formula & symmetry & system & method & Au–N nearest-neighbour bond length for charge +2 [Å] & Au displacement from the ideal lattice site, charge state +2 [Å] & Au–N nearest-neighbour bond length for charge +1 [Å] & Au displacement from the ideal lattice site, charge state +1 [Å] & Au–N nearest-neighbour bond length for charge 0 [Å] & Au displacement from the ideal lattice site, charge state 0 [Å] \\
\hline
Al$_7$BN$_8$ & Cm, #8 & Au$_{Al}$ defect, chemically ordered alloy, 4b site, 4 N neighbors, mean bond length 1.90 Å & DD-RSH-CAM & 2.07 & 0.49 & 2.05 & 0.53 & 2.07 & 0.55 \\